TiCo7 (space group Fm-3m), neutral Co vacancy (next to 12 Co), 32-atom cell | r2SCAN+rVV10 (remark: doubtful) | D(E) averaged from about 0.4 eV below to about 0.4 eV above EF: 0.622 states/eV per atom | degree of spin polarisation around EF: -63.33 % | total spin moment per cell: 40.48 Bohr magnetons | largest atomic spin magnetic moment: 2.024 Bohr magnetons
YScInAl (space group P4mm) | optB88-vdW | D(E) averaged from about 0.4 eV below to about 0.4 eV above EF: 0.647 states/eV per atom
fcc Fe (space group Fm-3m), Ge_Fe, 1-in-27 replacement | BEEF-vdW | D(E) averaged from about 0.4 eV below to about 0.4 eV above EF: 1.140 states/eV per atom | degree of spin polarisation around EF: -57.61 % | largest atomic spin magnetic moment: 2.612 Bohr magnetons
τ4-Al3FeSi2 (space group Pbcn), Zn_Fe, 1-in-4 replacement | r2SCAN | D(E) averaged from about 0.4 eV below to about 0.4 eV above EF: 0.272 states/eV per atom
SrRuP (space group P4/nmm) | vdW-DF3-opt2 | D(E) averaged from about 0.4 eV below to about 0.4 eV above EF: 0.531 states/eV per atom
Ru6NbTa2Ti3 (space group I4mm), Ti_Ru (q = 0) (site 2 of 3), 24-atom host supercell | PBEsol | D(E) averaged from about 0.4 eV below to about 0.4 eV above EF: 0.712 states/eV per atom
Mo2VReS8 (space group Cm) | vdW-DF-cx | D(E) averaged from about 0.4 eV below to about 0.4 eV above EF: 0.384 states/eV per atom
Ga4CuPt3Ca2 (space group P-4m2) | HSEsol | D(E) averaged from about 0.4 eV below to about 0.4 eV above EF: 0.368 states/eV per atom
AgRb2Br3Cl (space group Amm2), V_Cl (q = 0), 28-atom host supercell | rev-vdW-DF2 | D(E) averaged from about 0.4 eV below to about 0.4 eV above EF: 0.325 states/eV per atom
Cu3W2Mo2YO12 (space group C2/m) | HSE03 | D(E) averaged from about 0.4 eV below to about 0.4 eV above EF: 0.178 states/eV per atom | degree of spin polarisation around EF: -21.00 %
MoHf2N3 (space group P-6m2), O_N (site 3 of 3), 1-in-24 replacement | optB88-vdW | D(E) averaged from about 0.4 eV below to about 0.4 eV above EF: 0.528 states/eV per atom
NbW3S6Se2 (space group Imm2), neutral W vacancy (next to 3 S and 3 Se), 24-atom cell | v2-sregTM | D(E) averaged from about 0.4 eV below to about 0.4 eV above EF: 0.378 states/eV per atom
Cu4Ag5 (space group I4/mmm) | HSE06 | D(E) averaged from about 0.4 eV below to about 0.4 eV above EF: 0.249 states/eV per atom
IrCoSi4 (space group P4/mmm), Co_i (q = 0), 24-atom host supercell | TPSS | D(E) averaged from about 0.4 eV below to about 0.4 eV above EF: 0.305 states/eV per atom
NbTi2HfN4 (space group P4mm) | r2SCAN | D(E) averaged from about 0.4 eV below to about 0.4 eV above EF: 0.401 states/eV per atom
CuPt4CoW2 (space group Pmmm) | optB88-vdW | D(E) averaged from about 0.4 eV below to about 0.4 eV above EF: 1.246 states/eV per atom | largest atomic spin magnetic moment: 1.316 Bohr magnetons
IrFe4Cr (space group F-43m), V_Cr (q = 0), 24-atom host supercell | PBEsol (remark: doubtful) | D(E) averaged from about 0.4 eV below to about 0.4 eV above EF: 1.074 states/eV per atom | degree of spin polarisation around EF: 12.64 % | total spin moment per cell: 24.93 Bohr magnetons | largest atomic spin magnetic moment: 2.019 Bohr magnetons
Pt2YB2C (space group I4/mmm), V_C (q = 0), 30-atom host supercell | LDA | D(E) averaged from about 0.4 eV below to about 0.4 eV above EF: 0.330 states/eV per atom
Ni6LaGe4 (space group P-6m2) | M06-SX | D(E) averaged from about 0.4 eV below to about 0.4 eV above EF: 0.359 states/eV per atom
PdZrMg (space group P31m), Nb_Zr, 1-in-9 replacement | r2SCAN+SOC | D(E) averaged from about 0.4 eV below to about 0.4 eV above EF: 0.768 states/eV per atom
SnZrS3Te (space group P3m1), Li_i (q = 0), 24-atom host supercell | OFR2 | D(E) averaged from about 0.4 eV below to about 0.4 eV above EF: 0.264 states/eV per atom
Sr3PtPd8 (space group C2/m) | r2SCAN | D(E) averaged from about 0.4 eV below to about 0.4 eV above EF: 0.593 states/eV per atom
anti-CdI2-type Ti2O (space group P-3m1), Re_Ti, 1-in-18 replacement | r2SCAN+SOC | D(E) averaged from about 0.4 eV below to about 0.4 eV above EF: 0.412 states/eV per atom
TiSiGe (space group P2/c) | r2SCAN+rVV10 | D(E) averaged from about 0.4 eV below to about 0.4 eV above EF: 0.350 states/eV per atom
RuTaBa2O6 (space group P4/mmm), H_i (q = 0), 30-atom host supercell | r2SCAN | D(E) averaged from about 0.4 eV below to about 0.4 eV above EF: 0.107 states/eV per atom | degree of spin polarisation around EF: -56.58 % | total spin moment per cell: 2 Bohr magnetons | largest atomic spin magnetic moment: 0.715 Bohr magnetons
Pd3RhCa4 (space group P4/mmm), Pd_Rh (q = 0), 32-atom host supercell | HSEsol | D(E) averaged from about 0.4 eV below to about 0.4 eV above EF: 0.316 states/eV per atom
VMo3Se3Te5 (space group P3m1), Al_Mo (site 2 of 3), 1-in-9 replacement | optB88-vdW | D(E) averaged from about 0.4 eV below to about 0.4 eV above EF: 0.420 states/eV per atom | degree of spin polarisation around EF: -3.68 % | total spin moment per cell: 2.814 Bohr magnetons | largest atomic spin magnetic moment: 1.147 Bohr magnetons
ScTi2Ir9 (space group P4/mmm), neutral Ti-on-Sc antisite, 48-atom cell | r2SCAN | D(E) averaged from about 0.4 eV below to about 0.4 eV above EF: 0.791 states/eV per atom
InSr (space group C2/m) | v2-sregTM | D(E) averaged from about 0.4 eV below to about 0.4 eV above EF: 0.471 states/eV per atom
Al6Ag4Ca (space group P-6m2), Cd_Ag (9-fold site), 1-in-12 replacement | vdW-DF2 | D(E) averaged from about 0.4 eV below to about 0.4 eV above EF: 0.365 states/eV per atom
Al6Ni3Co2Ru (space group Pmm2), Cu_Ni (next to 8 Al, 5 Ni and 1 Ru), 1-in-6 replacement | PBEsol | D(E) averaged from about 0.4 eV below to about 0.4 eV above EF: 0.450 states/eV per atom | degree of spin polarisation around EF: 1.52 % | total spin moment per cell: 1.316 Bohr magnetons | largest atomic spin magnetic moment: 0.397 Bohr magnetons
NbTi2Mg (space group P4/mmm) | OFR2 | D(E) averaged from about 0.4 eV below to about 0.4 eV above EF: 1.300 states/eV per atom